GeSi7 in Cm, monoclinic, (010)-plane biaxial strain: -1.6% | PBEsol | energy relative to the unstrained cell 6.656 meV/atom | mean in-plane stress, positive in tension -3.286 GPa
GaInPAs in Cm, monoclinic, +2% uniaxial deformation along [001] | LDA | energy relative to the unstrained cell 2.872 meV/atom | uniaxial stress, positive in tension 1.943 GPa
GaCu2AgTe4 in I-42m, tetragonal, (001)-plane biaxial strain: +1% | MACE-MPA-0 (machine-learned potential) | energy relative to the unstrained cell 0.761 meV/atom | mean in-plane stress, positive in tension 0.427 GPa
PuB2C in R-3m, rhombohedral, (10-10)-plane biaxial strain: +4.5%, cell clamped out of plane | PET-OMat-S (machine-learned potential) | energy relative to the unstrained cell 45.74 meV/atom | mean in-plane stress, positive in tension 13.20 GPa
GaP in R-3m, +1.5% shear strain between [11-20] and [1-100] | PBEsol | energy relative to the unstrained cell 0.774 meV/atom | shear stress 0.813 GPa
In4P2BiSb in Pmm2, orthorhombic, -1% uniaxial deformation along [100] | MACE-MPA-0+D3(BJ) (machine-learned potential) | energy relative to the unstrained cell 0.365 meV/atom | uniaxial stress, positive in tension -0.377 GPa
cesium lead bromide in Cmcm, orthorhombic, -2% uniaxial deformation along [100] | N12 | energy relative to the unstrained cell 1.214 meV/atom | uniaxial stress, positive in tension -0.427 GPa
TaGe2 in Pnma, +0.5% uniaxial strain along [100] | PET-OMAD-S (machine-learned potential) | energy relative to the unstrained cell 0.255 meV/atom | uniaxial stress, positive in tension 0.981 GPa
CdK2SiTe4 in I-42m, tetragonal, (110)-plane biaxial strain: +3% | PBEsol | energy relative to the unstrained cell 7.395 meV/atom | mean in-plane stress, positive in tension 1.179 GPa
Zn4NbTi in F-43m, cubic, (001)-plane biaxial strain: -3% | PET-MAD-S 1.6 (machine-learned potential) | energy relative to the unstrained cell 23.84 meV/atom | mean in-plane stress, positive in tension -9.113 GPa
Ni7Co in Fm-3m, cubic, (001)-plane biaxial strain: -1.5% | MACE-MPA-0 (machine-learned potential) | energy relative to the unstrained cell 4.507 meV/atom | mean in-plane stress, positive in tension -4.580 GPa
rhombohedral LaAlO3 in R-3c, +1% biaxial strain in the (10-10) plane | PET-OMat-S (machine-learned potential) | energy relative to the unstrained cell 1.341 meV/atom | mean in-plane stress, positive in tension 2.920 GPa